Simulation summary

## Ga2B2N2SbAs (space group No. 6)
vdW-DF-cx results
electronic DOS in a window of about ±0.4 eV centered on the Fermi energy: 0.059 states/eV per atom

## NbW3Se8 (space group No. 25), V_Se⁰ (site 1 of 4), 24-atom simulation cell, with respect to the elemental phases
PBE+D3(BJ) results
E_form: 3.40 eV

## příbramite (CuSbSe2), (010) face, d_slab = 4.0 Å
GGA-PBEsol results
electron affinity χ: 4.30 eV
experimental value: CuSbSe2 (Pnma): electron affinity 3.84 eV (hydrazine solution-processed film, from valence band edge plus gap)

## Zr4Al3 (space group No. 65), Al_Zr⁰ (8-fold site), calculated in a cell of 28 atoms
GGA-PBE results
electronic DOS in a window of about ±0.4 eV centered on the Fermi energy: 0.614 states/eV per atom

## C40 NbSi2 (space group P6222), (0001) surface, 10.9 Å film
GGA-PBEsol results
average nearest-neighbor distance ⟨dNN⟩: 2.572 angstrom
geometric slab thickness excluding atomic radii: 8.826 angstrom
shortest interatomic distance d_min: 2.544 angstrom

## VSe2 (space group No. 164), v_V⁰, supercell size: 24 atoms, chemical potential limit: V-rich
PBE+D3(BJ) results
E_form: 3.47 eV

## TaMoS2Te2 (space group No. 187), W_Mo, substitution level 1/4
r2SCAN meta-GGA results
electronic DOS in a window of about ±0.4 eV centered on the Fermi energy: 0.490 states/eV per atom

## BP(11-20) (space group No. 166), d_slab = 9.7 Å
GGA-PBE results
average nearest-neighbor distance ⟨dNN⟩: 1.825 angstrom
geometric slab thickness excluding atomic radii: 8.402 angstrom
shortest interatomic distance d_min: 1.656 angstrom

## ordered Al0.75Ga0.25P (space group No. 215)
GGA-PBEsol results
bulk modulus B: 86 GPa

## TlInF6 (space group No. 148)
MACE-MPA-0 (machine-learned potential) results
mixing energy relative to InF3 and TlF3 in the R-3c structure: -4.230 meV atom⁻¹

## rutile SnO2, V_Sn⁰, biaxially strained by +3% in the (001) plane, cell of 24 atoms
GGA-PBEsol results
net spin magnetic moment per cell: 3.999 μB
maximum local spin moment: 0.605 μB

## MgSiO3 (space group No. 12)
GGA-PBE results
bulk modulus B: 158 GPa
experimental value: MgSiO3 (akimotoite): bulk modulus 212 GPa (adiabatic)

## hexagonal close-packed Ru(10-10), d_slab = 14.1 Å
GGA-PBE results
surface energy per unit area: 3.04 J/m2

## CuAl3 (space group No. 123), Cd_Al (next to 12 Al), substitution level 1/24
r2SCAN meta-GGA results
ΔE_sub: 0.82 eV

## PdAu, (11-20) film, about 8 Å thick ({110} on the underlying cubic axes)
DFT-LDA results
electronic DOS in a window of about ±0.2 eV centered on the Fermi energy: 1.021 states/eV per atom

## In2GaN3 (space group No. 156), Cd_In (site 4 of 4), substitution level 1/12
GGA-PBEsol results
remark: doubtful
ΔE_sub: 2.18 eV